When a vacuum-separated ZrO<sub>2</sub> (110) slab containing 3 cation layers and constructed from the monoclinic structure (space group P21/c) (before adsorption) is calculated with r²SCAN+rVV10 (remark: not checked against measurements; the k-mesh can miss a band edge), the IP (surface with the higher vacuum level) is 5.52 eV, the ionization energy of the surface with the lower vacuum level is 5.41 eV, the electron affinity referenced to the higher of the slab's two vacuum levels is 1.95 eV, the E<sub>EA</sub> on the low-vacuum-level side of the slab is 1.84 eV and the calculated band gap (counting any surface states) is 3.57 eV. We ran HSE06 on r²SCAN+rVV10 geometries on a freestanding Hf<sub>0.5</sub>Zr<sub>0.5</sub>O<sub>2</sub> membrane with (112) faces and 3 cation layers, derived from the tetragonal P42/nmc polymorph (indexing cell: 3.6 × 3.6 × 5.2 Å, ordering: alternate Hf/Zr planes, surfaces: bare, symmetry: constrained) (remark: not checked against measurements; keeps its phase only while its symmetry is held; the k-mesh can miss a band edge) and found that its VBM depth below the mean vacuum level of the two faces is 6.65 eV, its E<sub>ea</sub> averaged over the two sides is 1.76 eV and its calculated band gap (counting any surface states) is 4.89 eV. We ran one-shot HSE06 on r²SCAN+rVV10 orbitals and geometries on a slab model of the orthorhombic Pca21 HfO<sub>2</sub> (101) surface (free-standing, 12 cation layers) (c as polar axis, positive polar surface functionalized with OH⁻ and negative one with H⁺, areal density 1 per 36 Å² each) (remark: this method missed its lab check; sensitive to the arrangement of H; the k-mesh can miss a band edge) and found that its IP (bulk VBM, P⁺ surface) is 7.14 eV and its ionisation energy from the bulk band edge (polarisation's negative face) is 6.73 eV.